bismuth diselenide (BiSe2) (C2/m) by HSE06 -> calculated least direct gap 1.30 eV
Ag3SnGe3SiP6 (Fmm2) by r²SCAN+rVV10 -> density 5.22 g/cm³, energy above competing phases 0 meV/atom, cohesive energy 3.76 eV/atom